tetragonal PaRb3S8 (space group I-42m)
functional: HSE06
calculated lowest direct bandgap: 2.76 eV
calculated SOC-corrected band gap: 2.54 eV
calculated minimum direct band gap with spin-orbit coupling: 2.57 eV

BaV4O9 (space group P2/c)
functional: HSE06
calculated lowest direct bandgap: 2.55 eV